crystal	functional	remark	distance to the nearest Ir atom (at its lowest site) [Å]	height above the clean surface's outermost atom (at its lowest site) [Å]	Bader charge (at its lowest site) [e]	magnitude of its Hirshfeld spin moment (at its lowest site) [μB]
isolated W adatom on one Cu layer pseudomorphic with Ir(111)	r2SCAN+rVV10	the adatom is metastable, as it's lower once it enters or rearranges the surface; it's partly embedded in the top layer; the added element's arrangement is assumed	2.28	0.22	0.78	0.00